DFT results

- FeRu2 in Cmcm: r²SCAN modulus of elasticity in shear 131 GPa, Young's modulus E 335 GPa
- Ba10Ni5O17 in C2/m, (100) surface: r²SCAN workfunction 2.2 eV
- Tl3Co(OH)12 in R-3, #148: r2SCAN+rVV10 modulus of elasticity in shear 34 GPa, Young's modulus E 90 GPa
- MgSc2GaTiN5 in P3m1, #156: r²SCAN bulk modulus K 187 GPa
- SrSiH6 in C2/c, #15: r²SCAN theoretical VBM–CBM gap 3.1 eV
- TiCo5Bi in Pmmn: r²SCAN mass density 8.99 g/cm^3, formation energy with respect to competing phases 91 meV atom⁻¹, cohesive energy (E_coh) 4.40 eV per atom, Fermi-level density of states 0.72 per eV per atom
- RbBC8 in P-62m, #189, (20-21) face: r2SCAN+rVV10 γ_surf 1.9 J m-2
- CoPd3S in R-3c: r²SCAN average volume per atom 14 A^3/atom
- CuAl2-type Mn2B, (103) face: r²SCAN γ_surf 2.8 J m-2
- HgPd3Te4 in C2/m: r2SCAN+rVV10 total magnetic moment per atom 0.0 Bohr magnetons per atom
- Ca3IrO5 in C2/m, #12: r²SCAN average volume per atom 14 A^3/atom
- LaRh2Pt5Al4 in I4/mmm, #139: r²SCAN total magnetic moment per atom 0.0 Bohr magnetons per atom
- VFe4Co in P4/mmm, #123: r²SCAN total magnetic moment per atom 1.7 Bohr magnetons per atom
- BaMo2O7 in Cc, #9: r²SCAN total magnetic moment per atom 0.0 Bohr magnetons per atom
- AuHgAs in Imma, #74: r2SCAN+rVV10 average volume per atom 22 A^3/atom
- Lu5Cu3O12 in Pc, #7, (101) face: r2SCAN+U γ_surf 1.0 J m-2